DFT results

Crystal & System & Method & H-centred 1s character of the orbital holding the additional electron in the fragmented anion [%] & r.m.s. radius of the captured electron's orbital in the anion after dissociation [angstrom] \\
\hline
gaseous BF3(OH2) & name: aquatrifluoroboron & ωB97M-V//ωB97X-D3(BJ) & 98 & 1.0 \\